Computed values

Task: estimate the r2SCAN+U result for BeCr3O6 in P21.
Answer: magnetization M 0.80 μ_B/atom

Task: estimate the r2SCAN result for Eu1 La1 Ni4 P4 in P4/mmm, No. 123.
Answer: highest magnetic moment on any atom 6.62 μB, magnetic polarization J 0.00 T, unsigned degree of spin polarisation at EF 0.0 % and lowest energy among non-FM spin configurations, referenced to FM -9 meV per magnetic atom

Q: What does r2SCAN give for S3 Sc1 Tb1 in Cmcm, No. 63?
A: The mean atomic volume is 20.8 A^3/atom.

Task: estimate the r2SCAN+rVV10 result for I6 Pb2 Pt1 in P-1, No. 2.
Answer: E_form -0.52 eV atom⁻¹